orthorhombic LiPt<sub>2</sub>Ca<sub>2</sub> [No. 71] | r2SCAN | Θ<sub>D</sub> (elastic) 245.6 K
orthorhombic Al<sub>5</sub>Ru<sub>2</sub>Ti [No. 47] | MACE-MPA-0 (machine-learned potential) | formation energy per atom -0.4 eV per atom
trigonal MnRaTeO<sub>6</sub> [No. 149], at 2 gigapascals | HSE06 | computed band gap 3.8 eV
orthorhombic Ta<sub>5</sub>CoNb<sub>2</sub> [No. 44] | MACE-MPA-0 (machine-learned potential) | G<sub>H</sub> 55.82 GPa | modulus of elasticity (Hill average) 153.5 GPa | isotropic Poisson ratio (VRH) 0.375 | longitudinal wave velocity of the polycrystalline aggregate 4.497 km/s | transverse sound velocity v<sub>t</sub> of the polycrystalline aggregate 2.011 km/s | Θ<sub>D</sub> (elastic) 261.2 K
tetragonal In<sub>2</sub>Mn<sub>2</sub>LaB [No. 123] | PET-OMat-S (machine-learned potential) | bulk elastic modulus 72 GPa
monoclinic ReW<sub>2</sub>S<sub>3</sub>Se<sub>3</sub> [No. 8] | SOGGA | DOS within ~0.2 eV of E<sub>F</sub> 0.500 states/eV per atom
rhombohedral AgCo<sub>7</sub>Nb<sub>3</sub>Ti [No. 160] | PBEsol | DOS within ~0.4 eV of E<sub>F</sub> 1.365 states/eV per atom
cubic GaMo<sub>4</sub>Te<sub>4</sub>Se<sub>4</sub> [No. 216], under biaxial strain of +0.75% in the (001) plane | TM | DOS within ~0.4 eV of E<sub>F</sub> 0.551 states/eV per atom